Relaxed structures from a DFT study of Al(CH3) adsorbed on Al/Rh-terminated RhAl(110) precovered with 9.9 Al per nm²

They can include metastable forms and reference structures, such as a clean host or a free molecule. Learned potentials proposed many of the starting structures, and made any amorphous part.

A slab (Al43CH3Rh32), relaxed in rev-vdW-DF2 with the first 32 atoms held:
79
Lattice="10.3569 0 0 -3.4523 9.7646 0 0 0 25" pbc="T T F"
Rh 0.863 1.221 6
Al 3.452 1.221 6
Rh 6.042 1.221 6
Al 8.631 1.221 6
Al 0 3.662 6
Rh 2.589 3.662 6
Al 5.178 3.662 6
Rh 7.768 3.662 6
Rh -0.863 6.103 6
Al 1.726 6.103 6
Rh 4.315 6.103 6
Al 6.905 6.103 6
Al -1.726 8.544 6
Rh 0.863 8.544 6
Al 3.452 8.544 6
Rh 6.042 8.544 6
Al 0 0 8.114
Rh 2.589 0 8.114
Al 5.178 0 8.114
Rh 7.768 0 8.114
Rh -0.863 2.441 8.114
Al 1.726 2.441 8.114
Rh 4.315 2.441 8.114
Al 6.905 2.441 8.114
Al -1.726 4.882 8.114
Rh 0.863 4.882 8.114
Al 3.452 4.882 8.114
Rh 6.042 4.882 8.114
Rh -2.589 7.324 8.114
Al 0 7.324 8.114
Rh 2.589 7.324 8.114
Al 5.179 7.324 8.114
Rh 0.841 1.231 10.237
Al 3.433 1.207 10.21
Rh 6.041 1.224 10.182
Rh 2.561 3.673 10.196
Al 5.2 3.683 10.224
Rh 7.79 3.653 10.242
Rh -0.854 6.099 10.245
Al 1.715 6.098 10.212
Rh 4.33 6.101 10.197
Rh 0.848 8.541 10.183
Rh 6.059 8.541 10.223
Al 3.466 8.561 10.201
Al 8.635 1.22 10.261
Al 0 3.654 10.278
Al 6.914 6.1 10.279
Al -1.727 8.532 10.267
Rh 4.28 2.468 12.249
Rh 2.567 7.345 12.245
Rh 2.644 0.038 12.343
Rh 7.734 0.006 12.337
Al 6.847 2.396 12.318
Al -1.68 4.877 12.33
Al 3.495 4.863 12.295
Al 5.166 7.302 12.322
Al 1.74 9.74 12.311
Al 1.718 2.435 12.376
Rh 6.052 4.878 12.441
Rh 7.747 7.295 12.442
Al -0.031 7.367 12.421
Al -3.387 9.747 12.362
Rh 9.477 2.423 12.539
Rh 0.921 4.907 12.457
Al 3.674 1.103 14.327
Al 2.11 6.084 14.343
Al 3.619 8.331 14.412
Al 5.111 3.426 14.455
Al 0.103 3.799 14.506
Al 8.985 0.796 14.577
Al 7.546 5.77 14.625
Al 6.541 8.147 14.673
Al 7.841 3.182 14.754
Al 4.832 5.98 14.921
Al 6.3 0.998 15.009
H 1.879 3.148 16.236
C 0.812 3.425 16.323
H 0.283 2.601 16.826
H 0.757 4.312 16.973

A slab (Al43CH3Rh32), relaxed in rev-vdW-DF2 with the first 32 atoms held:
79
Lattice="10.3569 0 0 -3.4523 9.7646 0 0 0 25" pbc="T T F"
Rh 0.863 1.221 6
Al 3.452 1.221 6
Rh 6.042 1.221 6
Al 8.631 1.221 6
Al 0 3.662 6
Rh 2.589 3.662 6
Al 5.178 3.662 6
Rh 7.768 3.662 6
Rh -0.863 6.103 6
Al 1.726 6.103 6
Rh 4.315 6.103 6
Al 6.905 6.103 6
Al -1.726 8.544 6
Rh 0.863 8.544 6
Al 3.452 8.544 6
Rh 6.042 8.544 6
Al 0 0 8.114
Rh 2.589 0 8.114
Al 5.178 0 8.114
Rh 7.768 0 8.114
Rh -0.863 2.441 8.114
Al 1.726 2.441 8.114
Rh 4.315 2.441 8.114
Al 6.905 2.441 8.114
Al -1.726 4.882 8.114
Rh 0.863 4.882 8.114
Al 3.452 4.882 8.114
Rh 6.042 4.882 8.114
Rh -2.589 7.324 8.114
Al 0 7.324 8.114
Rh 2.589 7.324 8.114
Al 5.179 7.324 8.114
Rh 0.873 1.216 10.245
Al 3.441 1.215 10.212
Rh 6.056 1.219 10.196
Rh 2.574 3.658 10.183
Al 5.193 3.679 10.201
Rh 7.785 3.66 10.223
Rh -0.885 6.113 10.237
Al 1.707 6.089 10.21
Rh 4.315 6.106 10.183
Rh 6.064 8.535 10.241
Rh 0.835 8.555 10.196
Al 3.474 8.566 10.223
Al 8.64 1.218 10.278
Al -0.001 3.649 10.267
Al 6.909 6.103 10.261
Al -1.726 8.536 10.278
Rh 4.292 2.463 12.244
Al 6.89 2.419 12.321
Rh 0.919 4.92 12.342
Al 3.466 4.856 12.308
Rh 6.008 4.889 12.34
Rh 2.555 7.35 12.25
Al 5.123 7.279 12.32
Al 1.769 9.745 12.296
Al -3.406 9.759 12.33
Rh 9.472 2.412 12.442
Al 1.695 2.485 12.423
Al -1.659 4.864 12.361
Al -0.007 7.317 12.374
Rh 4.326 9.761 12.437
Rh 2.647 0.024 12.457
Rh 7.752 7.304 12.54
Al 3.841 1.197 14.344
Al 1.949 5.982 14.326
Al 5.342 3.446 14.412
Al 3.39 8.309 14.452
Al -1.624 8.68 14.504
Al 9.27 0.882 14.624
Al 7.259 5.678 14.579
Al 8.266 3.263 14.673
Al 6.118 8.06 14.76
Al 6.558 1.096 14.919
Al 4.571 5.88 15.01
H 0.147 8.039 16.245
C -0.922 8.311 16.326
H -1.452 7.485 16.823
H -0.987 9.197 16.977

A slab (Al43CH3Rh32), relaxed in rev-vdW-DF2 with the first 32 atoms held:
79
Lattice="10.3569 0 0 -3.4523 9.7646 0 0 0 25" pbc="T T F"
Rh 0.863 1.221 6
Al 3.452 1.221 6
Rh 6.042 1.221 6
Al 8.631 1.221 6
Al 0 3.662 6
Rh 2.589 3.662 6
Al 5.178 3.662 6
Rh 7.768 3.662 6
Rh -0.863 6.103 6
Al 1.726 6.103 6
Rh 4.315 6.103 6
Al 6.905 6.103 6
Al -1.726 8.544 6
Rh 0.863 8.544 6
Al 3.452 8.544 6
Rh 6.042 8.544 6
Al 0 0 8.114
Rh 2.589 0 8.114
Al 5.178 0 8.114
Rh 7.768 0 8.114
Rh -0.863 2.441 8.114
Al 1.726 2.441 8.114
Rh 4.315 2.441 8.114
Al 6.905 2.441 8.114
Al -1.726 4.882 8.114
Rh 0.863 4.882 8.114
Al 3.452 4.882 8.114
Rh 6.042 4.882 8.114
Rh -2.589 7.324 8.114
Al 0 7.324 8.114
Rh 2.589 7.324 8.114
Al 5.179 7.324 8.114
Rh 0.857 1.206 10.211
Al 3.439 1.219 10.247
Rh 6.02 1.246 10.212
Rh 2.582 3.658 10.197
Al 5.187 3.681 10.236
Rh 7.787 3.659 10.217
Rh -0.847 6.091 10.24
Al 1.71 6.082 10.237
Rh 4.333 6.117 10.163
Rh 0.845 8.54 10.177
Al 3.461 8.57 10.215
Rh 6.049 8.551 10.232
Al 8.629 1.216 10.271
Al 0.006 3.643 10.283
Al 6.926 6.105 10.258
Al -1.721 8.521 10.274
Al 3.505 4.976 12.245
Rh 2.544 7.366 12.242
Al 1.655 2.384 12.336
Al 6.888 2.438 12.313
Al -1.627 4.836 12.346
Rh 6.036 4.903 12.346
Al 5.16 7.317 12.311
Al 1.725 9.747 12.275
Rh 2.663 0.024 12.358
Rh 7.696 0.014 12.415
Rh 9.465 2.363 12.421
Rh 4.228 2.526 12.393
Rh 0.969 4.848 12.447
Al -0.026 7.329 12.434
Rh 7.763 7.265 12.424
Al -3.373 9.718 12.361
Al 3.754 1.011 14.369
Al 1.935 6.21 14.391
Al 5.571 3.442 14.466
Al 3.629 8.268 14.459
Al 9.133 0.705 14.62
Al 2.851 3.71 14.571
Al 7.418 5.597 14.596
Al 8.413 3.171 14.66
Al 6.618 8.051 14.65
Al 4.743 5.864 14.802
Al 6.46 1.026 14.931
H 1.124 2.191 15.816
C 2.184 2.429 16.006
H 2.662 1.476 16.319
H 2.255 3.055 16.914
